Simulation summary

At the ωB97X-D3(BJ) level, a reaction intermediate of ScBr$_{3}$ + Al(C$_{2}$H$_{5}$)$_{3}$ → Sc(C$_{2}$H$_{5}$)Br$_{2}$ + Al(C$_{2}$H$_{5}$)$_{2}$Br (ligand exchange, gas phase) (singlet, with both the reactant and the product bonds) shows an entropy change from the isolated reactants at 298 K and 1 bar of -191.3 J/(mol K), a length of the additional Sc-C bond between the two reactants of 2.59 Å, a MBO of the extra Sc–C bond between the two reactants of 0.20, a length of the additional Sc-H bond between the two reactants of 2.20 Å, a MBO of the extra Sc–H bond between the two reactants of 0.13 and a Hirshfeld fragment charge (first reactant) of -0.12 e.

At the ωB97X-D3(BJ) level, the reactant complex of the gas-phase protolysis Ti(N(CH3)2)2Cl2 + CH3OH → Ti(N(CH3)2)(CH3O)Cl2 + HN(CH3)2 (singlet state) shows an entropy change from the isolated reactants at 298 K and 1 bar of -168.1 J/(mol K) and a Hirshfeld fragment charge (first reactant) of -0.17 e.

According to ωB97X-D3(BJ), the reactant complex of the gas-phase protolysis Nb((CH3)3CN)(N(CH3)2)3 + (CH3)3CNH2 → Nb((CH3)3CNH)((CH3)3CN)(N(CH3)2)2 + HN(CH3)2 (singlet state) has an entropy change from the isolated reactants at 298 K and 1 bar of -189.0 J/(mol K) and a Hirshfeld fragment charge (first reactant) of -0.19 e.

According to ωB97X-D3(BJ), a reaction intermediate of SnCl$_{2}$ + Ga(CH$_{3}$)$_{3}$ → Sn(CH$_{3}$)Cl + Ga(CH$_{3}$)$_{2}$Cl (ligand exchange, gas phase) (singlet, with both the reactant and the product bonds) has an entropy change from the isolated reactants at 298 K and 1 bar of -170.3 J/(mol K) and a Hirshfeld fragment charge (first reactant) of 0.00 e.

At the ωB97X-D3(BJ) level, the reactant adduct in the vapor-phase ligand-exchange step WO₂Cl₂ + AlH(CH₃)₂ → WH(O)₂Cl + Al(CH₃)₂Cl (multiplicity = 1) shows an entropy change from the isolated reactants at 298 K and 1 bar of -174.2 J/(mol K), a length of the additional W-Al bond between the two reactants of 2.83 Å, a MBO of the extra W–Al bond between the two reactants of 0.19, a length of the additional O-Al bond between the two reactants of 1.82 Å, a MBO of the extra O–Al bond between the two reactants of 0.72 and a Hirshfeld fragment charge (first reactant) of -0.13 e.

According to ωB97X-D3(BJ), the gas-phase WH$_{2}$(O)F$_{2}$···AlH$_{3}$ adduct formed prior to ligand exchange to WH$_{3}$(O)F and AlH$_{2}$F (singlet state) has an entropy change from the isolated reactants at 298 K and 1 bar of -154.8 J/(mol K), a length of the additional W-Al bond between the two reactants of 2.78 Å, a MBO of the extra W–Al bond between the two reactants of 0.27, a length of the additional O-Al bond between the two reactants of 1.85 Å, a MBO of the extra O–Al bond between the two reactants of 0.68 and a Hirshfeld fragment charge (first reactant) of -0.07 e.

At the ωB97X-D3(BJ) level, the product complex for the gas-phase ligand-exchange reaction IrF$_{6}$ + In(CH$_{3}$)$_{3}$ → Ir(CH$_{3}$)F$_{5}$ + In(CH$_{3}$)$_{2}$F (S = 3/2) shows an entropy change from the isolated reactants at 298 K and 1 bar of -115.2 J/(mol K), a r(F-In) for the shorter additional inter-reactant bond of 2.10 Å, a Mayer BO (F-In, shorter additional reactant–reactant bond) of 0.42, a F–In bond length for the longer additional bond between the two reactants of 2.27 Å, a bond order (Mayer) of the longer extra fluorine–indium bond joining the two reactants of 0.24 and a Hirshfeld fragment charge (first reactant) of -0.73 e.

According to ωB97X-D3(BJ), the reactant complex of the gas-phase protolysis W((CH3)3CN)2(N(CH3)2)2 + CH3OH → W((CH3)3CN)2(N(CH3)2)(CH3O) + HN(CH3)2 (singlet state) has an entropy change from the isolated reactants at 298 K and 1 bar of -159.3 J/(mol K) and a Hirshfeld fragment charge (first reactant) of 0.05 e.

According to ωB97X-D3(BJ), the reactant complex of the gas-phase protolysis MoOF$_{4}$ + (CH$_{3}$)$_{3}$CNH$_{2}$ → MoO((CH$_{3}$)$_{3}$CNH)F$_{3}$ + HF (singlet state) has an entropy change from the isolated reactants at 298 K and 1 bar of -172.9 J/(mol K) and a Hirshfeld fragment charge (first reactant) of -0.19 e.

At the ωB97X-D3(BJ) level, a reaction intermediate of HfCl$_{4}$ + Ga(CH$_{3}$)$_{3}$ → Hf(CH$_{3}$)Cl$_{3}$ + Ga(CH$_{3}$)$_{2}$Cl (ligand exchange, gas phase) (off-pathway species, S = 0, with both reactant-side and product-side bonds) shows an entropy change from the isolated reactants at 298 K and 1 bar of -184.2 J/(mol K), a length of the additional Hf-Ga bond between the two reactants of 2.79 Å, a MBO of the extra Hf–Ga bond between the two reactants of 0.16, a length of the additional Hf-C bond between the two reactants of 2.67 Å, a MBO of the extra Hf–C bond between the two reactants of 0.31 and a Hirshfeld fragment charge (first reactant) of -0.16 e.

At the ωB97X-D3(BJ) level, the gas-phase RuHF$_{4}$···BH$_{3}$ adduct formed prior to ligand exchange to RuH$_{2}$F$_{3}$ and BH$_{2}$F (S = 3/2) shows an entropy change from the isolated reactants at 298 K and 1 bar of -113.0 J/(mol K), a Hirshfeld fragment charge (first reactant) of -0.24 e and a sum of atomic spin populations over the first reactant of 2.09.

According to ωB97X-D3(BJ), an intermediate of the gas-phase ligand exchange WBr5 + AlI3 → WBr4I + AlBrI2 (doublet, with both the old and the new bonds) has an entropy change from the isolated reactants at 298 K and 1 bar of -188.6 J/(mol K), a Hirshfeld fragment charge (first reactant) of 0.08 e and a sum of atomic spin populations over the first reactant of 0.97.

According to ωB97X-D3(BJ), the product complex of the gas-phase silylation Ta((CH3)3CN)(N(CH3)2)3 + SiH2Cl2 → Ta((CH3)3CN)(N(CH3)2)2(SiHCl2) + HN(CH3)2 (singlet state) has an entropy change from the isolated reactants at 298 K and 1 bar of -177.9 J/(mol K) and a Hirshfeld fragment charge (first reactant) of 0.16 e.

At the ωB97X-D3(BJ) level, the reactant complex of the gas-phase abstraction Rh(Me-amd)(CO)2 + Br → Rh(CH3NC(CH3)NCH2)(CO)2 + HBr (doublet; Me-amd: N,N'-dimethylacetamidinate) shows an entropy change from the isolated reactants at 298 K and 1 bar of -129.3 J/(mol K), a length of the additional Rh-Br bond between the two reactants of 2.58 Å, a MBO of the extra Rh–Br bond between the two reactants of 0.86, a Hirshfeld fragment charge (first reactant) of 0.36 e and a sum of atomic spin populations over the first reactant of 0.75.

According to ωB97X-D3(BJ), an intermediate of the gas-phase protolysis Rh(hfac)(CO)2 + (CH3)2NNH2 → Rh(CH3N(CH3)NH)(CO)2 + Hhfac (singlet, whose only reacting bonds are the old H-N and the new Rh-N; Hhfac: hexafluoroacetylacetone (enol), hfac: hexafluoroacetylacetonate) has an entropy change from the isolated reactants at 298 K and 1 bar of -162.0 J/(mol K) and a Hirshfeld fragment charge (first reactant) of -0.43 e.

According to ωB97X-D3(BJ), the product complex for the gas-phase ligand-exchange reaction BCl$_{2}$CH$_{3}$ + Al(CH$_{3}$)$_{3}$ → BCl(CH$_{3}$)$_{2}$ + Al(CH$_{3}$)$_{2}$Cl (singlet state) has an entropy change from the isolated reactants at 298 K and 1 bar of -185.1 J/(mol K), a length of the additional Cl-Al bond between the two reactants of 2.29 Å, a MBO of the extra Cl–Al bond between the two reactants of 0.64 and a Hirshfeld fragment charge (first reactant) of 0.00 e.

At the ωB97X-D3(BJ) level, the reactant complex of the gas-phase ligand exchange Sb(N(CH3)2)3 + BH3 → SbH(N(CH3)2)2 + BH2N(CH3)2 (singlet state) shows an entropy change from the isolated reactants at 298 K and 1 bar of -169.3 J/(mol K) and a Hirshfeld fragment charge (first reactant) of 0.39 e.

According to ωB97X-D3(BJ), an intermediate of the gas-phase reaction Ru(C2H5)Cp(CO)2 + Si(NH2)4 → Ru(C2H5)(NH2)(CO)2 + Si(NH2)3(cyclo[CHCHCHCHCH]) (singlet, with both the old and the new bonds; second reactant: a molecular model of an amino group; surface modeled: silicon nitride) has an entropy change from the isolated reactants at 298 K and 1 bar of -212.3 J/(mol K), a length of the additional Ru-N bond between the two reactants of 2.15 Å, a MBO of the extra Ru–N bond between the two reactants of 0.47 and a Hirshfeld fragment charge (first reactant) of 0.03 e.

According to ωB97X-D3(BJ), a reaction intermediate of HfHI$_{3}$ + BH$_{3}$ → HfH$_{2}$I$_{2}$ + BH$_{2}$I (ligand exchange, gas phase) (singlet, with both the reactant and the product bonds) has an entropy change from the isolated reactants at 298 K and 1 bar of -150.2 J/(mol K), a length of the additional Hf-B bond between the two reactants of 2.41 Å, a MBO of the extra Hf–B bond between the two reactants of 0.37, a length of the additional Hf-H bond between the two reactants of 2.15 Å, a MBO of the extra Hf–H bond between the two reactants of 0.24 and a Hirshfeld fragment charge (first reactant) of 0.12 e.

According to ωB97X-D3(BJ), the product-side complex along the gas-phase abstraction path from Nb(CH$_{3}$O)$_{5}$ + OH to Nb(CH$_{3}$O)$_{4}$(HCHO) + H$_{2}$O (S = 1/2) has an entropy change from the isolated reactants at 298 K and 1 bar of -148.0 J/(mol K), a length of the additional Nb-O bond between the two reactants of 2.41 Å, a MBO of the extra Nb–O bond between the two reactants of 0.37, a Hirshfeld fragment charge (first reactant) of 0.03 e and a sum of atomic spin populations over the first reactant of 0.97.

According to ωB97X-D3(BJ), the reactant complex of the gas-phase protolysis Ru(Me-amd)2(CO)2 + CH3CH(CH3)OH → Ru(CH3CH(CH3)O)(Me-amd)(CO)2 + HMe-amd (singlet; HMe-amd: N,N'-dimethylacetamidine, Me-amd: N,N'-dimethylacetamidinate) has an entropy change from the isolated reactants at 298 K and 1 bar of -186.8 J/(mol K) and a Hirshfeld fragment charge (first reactant) of 0.03 e.

At the ωB97X-D3(BJ) level, the product complex of the gas-phase protolysis Sc(MeCp)3 + HI → Sc(MeCp)2I + MeCpH (singlet; MeCpH: 1-methylcyclopentadiene) shows an entropy change from the isolated reactants at 298 K and 1 bar of -136.1 J/(mol K) and a Hirshfeld fragment charge (first reactant) of 0.24 e.

At the ωB97X-D3(BJ) level, the reactant complex of the gas-phase abstraction Cu(Me-amd) + Cl → Cu(CH3NC(CH2)NCH3) + HCl (doublet; Me-amd: N,N'-dimethylacetamidinate) shows an entropy change from the isolated reactants at 298 K and 1 bar of -114.0 J/(mol K), a length of the additional Cu-Cl bond between the two reactants of 2.12 Å, a MBO of the extra Cu–Cl bond between the two reactants of 1.02, a Hirshfeld fragment charge (first reactant) of 0.43 e and a sum of atomic spin populations over the first reactant of 0.92.

According to ωB97X-D3(BJ), the product complex of the gas-phase abstraction Ru(C6H6)(chd) + O → Ru(cyclo[CH2CHCHCHCHCH])(C6H6) + OH (triplet; chd: 1,3-cyclohexadiene) has an entropy change from the isolated reactants at 298 K and 1 bar of -94.4 J/(mol K), a length of the additional Ru-O bond between the two reactants of 1.97 Å, a MBO of the extra Ru–O bond between the two reactants of 0.81, a Hirshfeld fragment charge (first reactant) of 0.45 e and a sum of atomic spin populations over the first reactant of 1.88.

According to ωB97X-D3(BJ), the reactant complex of the gas-phase ligand exchange WH2Cp2 + Al(N(CH3)2)3 → WH(N(CH3)2)Cp2 + AlH(N(CH3)2)2 (singlet state) has an entropy change from the isolated reactants at 298 K and 1 bar of -176.9 J/(mol K), a length of the additional W-Al bond between the two reactants of 2.99 Å, a MBO of the extra W–Al bond between the two reactants of 0.34, a length of the additional H-Al bond between the two reactants of 2.27 Å, a MBO of the extra H–Al bond between the two reactants of 0.23 and a Hirshfeld fragment charge (first reactant) of 0.38 e.

At the ωB97X-D3(BJ) level, the pre-reaction complex of the gas-phase protolysis SiH$_{2}$FN(CH$_{3}$)$_{2}$ + HF → SiHF$_{2}$N(CH$_{3}$)$_{2}$ + H$_{2}$ (singlet state) shows an entropy change from the isolated reactants at 298 K and 1 bar of -126.7 J/(mol K) and a Hirshfeld fragment charge (first reactant) of 0.15 e.

According to ωB97X-D3(BJ), an intermediate of the gas-phase protolysis Ti(N(CH3)2)2Cl2 + N2H4 → Ti(N(CH3)2)2(NH2NH)Cl + HCl (spin singlet, having only the reactant's H-N and the product's Ti-N among the reacting bonds) has an entropy change from the isolated reactants at 298 K and 1 bar of -188.1 J/(mol K), a length of the additional Cl-H bond between the two reactants of 2.08 Å, a MBO of the extra Cl–H bond between the two reactants of 0.23 and a Hirshfeld fragment charge (first reactant) of -0.35 e.

At the ωB97X-D3(BJ) level, the pre-reaction complex of the gas-phase protolysis Al(NH$_{2}$)$_{2}$Cl + NH$_{3}$ → Al(NH$_{2}$)$_{3}$ + HCl (singlet state) shows an entropy change from the isolated reactants at 298 K and 1 bar of -120.5 J/(mol K) and a Hirshfeld fragment charge (first reactant) of -0.32 e.

At the ωB97X-D3(BJ) level, the product complex of the gas-phase ligand exchange Nb(CH3O)5 + Zn(C2H5)2 → Nb(C2H5)(CH3O)4 + Zn(C2H5)(CH3O) (singlet) shows an entropy change from the isolated reactants at 298 K and 1 bar of -218.2 J/(mol K), a r(O-Zn) for the shorter additional inter-reactant bond of 2.06 Å, a Mayer BO (O-Zn, shorter additional reactant–reactant bond) of 0.30, an O–Zn bond length for the longer additional bond between the two reactants of 2.11 Å, a bond order (Mayer) of the longer extra oxygen–zinc bond joining the two reactants of 0.26 and a Hirshfeld fragment charge (first reactant) of 0.00 e.

According to ωB97X-D3(BJ), the reactant complex of the gas-phase ligand exchange Mo((CH3)3CN)2(N(CH3)2)2 + SiH2Cl2 → Mo((CH3)3CN)2(N(CH3)2)Cl + SiH2ClN(CH3)2 (singlet state) has an entropy change from the isolated reactants at 298 K and 1 bar of -215.9 J/(mol K) and a Hirshfeld fragment charge (first reactant) of 0.29 e.

At the ωB97X-D3(BJ) level, the reactant complex of the gas-phase protolysis Ni(OH)Cl + H2O → Ni(OH)2 + HCl (triplet) shows an entropy change from the isolated reactants at 298 K and 1 bar of -129.6 J/(mol K), a Hirshfeld fragment charge (first reactant) of -0.21 e and a sum of atomic spin populations over the first reactant of 1.95.

According to ωB97X-D3(BJ), the reactant complex of the gas-phase abstraction InF3 + GeH3 → InF2 + GeH3F (doublet) has an entropy change from the isolated reactants at 298 K and 1 bar of -113.5 J/(mol K), a length of the additional In-Ge bond between the two reactants of 2.83 Å, a MBO of the extra In–Ge bond between the two reactants of 0.40, a Hirshfeld fragment charge (first reactant) of -0.30 e and a sum of atomic spin populations over the first reactant of 0.35.